Computed values

- antifluorite K2O [Fm-3m]: DFT-HSE06 computed energy gap 3.15 eV